Simulation summary

crystal; system; functional; remark; result
gaseous CuCp2; name: bis(cyclopentadienyl)copper; B2GP-PLYP-D3(BJ)//ωB97X-D3(BJ); "not checked against measurements; the double hybrid and the other functionals disagree"; adiabatic electron affinity (rearranged anion) 2.86 eV
gaseous Ta(GeH3)Cl3; name: trichloro(germyl)tantalum; ωB97M-V//ωB97X-D3(BJ); not checked against measurements; adiabatic electron affinity EA_ad 2.13 eV
gaseous Fe(PF3)3; name: tris(trifluorophosphine)iron; B2GP-PLYP-D3(BJ)//ωB97X-D3(BJ); "not checked against measurements; spin-contaminated; a ground state's spin is unsure"; adiabatic electron affinity EA_ad 2.24 eV
gaseous Ru; name: ruthenium atom; ωB97M-V//ωB97X-D3(BJ); "not checked against measurements; an atom's spin-orbit lowering may be too small"; adiabatic electron affinity EA_ad 0.95 eV